formula	space group	theory	result
2H-vanadium(IV) sulfide	-	r²SCAN+rVV10	hole mass (in the ab plane) 0.72 m_e
CsCrP2Se3S4	C2	r²SCAN+rVV10	hole mass (along [101]) 0.74 m_e; hole mass (at 15° from [10−1]) 9.5 m_e